Crystal	Symmetry	Method	Remark	Mixing energy relative to La$_{3}$Pd$_{4}$Ga$_{4}$ and La$_{3}$Pt$_{4}$Ga$_{4}$ in the Immm structure [meV per atom]
La$_{3}$Pd$_{2}$Pt$_{2}$Ga$_{4}$	Immm, orthorhombic	optB88-vdW	doubtful: it includes the strain energy of another functional's geometry	-27.51